Computed values

[r²SCAN] a-In-Zn-O (cation ratio In:Zn = 5:1), H atom (neighbours Zn at 1.74 Å (which has 4 O), In at 2.00 Å (4 O); nearest O at 2.80 and 2.85 Å) at an O vacancy holding one H (charge +1; as H on metal; the missing O was bonded to 2 In and 1 Zn; nearest metals Zn at 1.9 Å, In at 2.2 Å, In at 2.5 Å, Zn at 3.2 Å and In at 3.2 Å) (remark: such values missed their lab check, which had only other elements; a learned potential made the glass): quadrupole coupling C_Q of ²H = 0.040 MHz, field-gradient asymmetry η = 0.57
[HSE06 on r2SCAN geometries] amorphous In-Ga-Zn oxide (In:Ga:Zn = 2:3:1), H atom (neighbours In at 1.91 Å (which has 6 O), In at 2.06 Å (6 O); nearest O at 2.55 and 2.59 Å) at an O vacancy holding one H (charge +1; as H on metal; the missing O was bonded to 3 In and 1 Ga; nearest metals In at 2.3 Å, In at 2.4 Å, Ga at 2.4 Å, In at 2.5 Å and Ga at 2.8 Å) (remark: such values missed their lab check, which had only other elements; a learned potential made the glass): quadrupole coupling C_Q of ²H = 0.032 MHz, field-gradient asymmetry η = 0.65